Calculated properties

PBEsol run on perovskite-phase SrTiO₃ with Zr occupying 1 of the Ti sites in 4 formula units, (001) film, -1% epitaxial strain, P1 structure (remark: not checked against measurements; for one orientation of the dopants; its symmetry isn't settled) finished: lowest zone-center optical phonon (20-atom cell, no LO-TO splitting) = 28 cm-1, highest zone-center optical phonon (20-atom cell, no LO-TO splitting) = 819 cm-1